Simulation summary

Task: estimate the PET-OMat-S (machine-learned potential) result for the (010) surface of VCr2 (Cmcm) (6.1 Å film).
Answer: surface energy per unit area 2.99 J m⁻²

Q: What does SevenNet-l3i5 (machine-learned potential) give for the (010) surface of Sc5BiTe4 (Immm) (8.8 Å film)?
A: The surface energy per unit area is 0.31 J m⁻².

Q: What does r2SCAN+SOC give for the (110) surface of BaSrPt (F-43m) (21.0 Å film) (remark: doubtful: it includes the strain energy of another functional's geometry)?
A: The surface energy per unit area is 0.49 J m⁻².

Q: What does DFT (r2SCAN) give for the (11-20) surface of W2MoCrN4 (P-6m2) (7.0 Å film)?
A: The surface energy per unit area is 2.44 J m⁻².

Task: estimate the PET-OMat-S (machine-learned potential) result for the (11-20) surface of SrAuP (P-6m2) (4.3 Å film).
Answer: surface energy per unit area 0.71 J m⁻²

Q: What does rev-vdW-DF2 give for the (101) surface of La4YIn5 (P4/mmm) (11.2 Å film) (remark: doubtful: it includes the strain energy of another functional's geometry)?
A: The surface energy per unit area is 1.21 J m⁻².

Task: estimate the r2SCAN+rVV10 result for the (10-10) surface of Mg6Ir2Ag (P-3m1) (7.9 Å film) (remark: doubtful: it includes the strain energy of another functional's geometry).
Answer: surface energy per unit area 1.55 J m⁻²

Q: What does PET-OMat-S (machine-learned potential) give for the (010) surface of molybdenum hemicarbide (Pnnm) (13.0 Å film)?
A: The surface energy per unit area is 2.80 J m⁻².

Task: estimate the AM05 result for the (100) surface of Pb4GeTe5 (I4) (15.0 Å film) (remark: doubtful: it includes the strain energy of another functional's geometry).
Answer: surface energy per unit area 0.24 J m⁻²

Task: estimate the hybrid DFT (HSE06) result for the (100) surface of Fe2Pd8Al (C2/m) (13.2 Å film) (remark: doubtful: it includes the strain energy of another functional's geometry).
Answer: surface energy per unit area 1.58 J m⁻²

Q: What does DFT-PBEsol give for the (010) surface of Co4Pt3Ni (Immm) (5.6 Å film)?
A: The surface energy per unit area is 2.63 J m⁻².

Q: What does PET-OMAD-S (machine-learned potential) give for the (11-20) surface of Ga2AlB2As5 (R3m) (7.5 Å film)?
A: The surface energy per unit area is 0.55 J m⁻².